Simulation summary

Formula; Case; Method; Remark; ΔBE(Ga 2p) relative to the Ga mean in the defect-free film [eV]
non-crystalline Ga2O3; "Ga atom (with a share of the trapped electrons; neighbours O at 1.90 and 1.95 Å; H at 1.68 Å; nearest metal Ga at 2.47 Å; 1.2 Å from the defect) at an O vacancy with one H 2.4 Å away (charge -1; as H on metal; the missing O was bonded to 4 Ga; the metals nearest to the vacant site are Ga at 1.2 Å, Ga at 1.5 Å, Ga at 3.2 Å, Ga at 3.4 Å and Ga at 3.4 Å)"; HSE06 ΔSCF on r2SCAN geometries; "not checked against measurements; a learned potential made the glass; metals trap two of the electrons; without the cell's charged background, about 0.2 eV higher per unit of positive charge"; -0.02
a-In-Ga-O (cation ratio In:Ga = 2:1); "Ga atom (neighbours O at 1.82, 1.86 and 1.94 Å; H at 1.66 Å; nearest metal In at 3.16 Å; 1.66 Å from the defect) at an O vacancy holding one H (charge +1; as H on metal; the missing O was bonded to 2 In and 1 Ga; nearest metals Ga at 1.9 Å, In at 2.1 Å, In at 2.4 Å, Ga at 3.0 Å and In at 3.1 Å)"; HSE06 ΔSCF on r2SCAN geometries; "not checked against measurements; a learned potential made the glass; without the cell's charged background, about 0.2 eV higher per unit of positive charge"; 0.40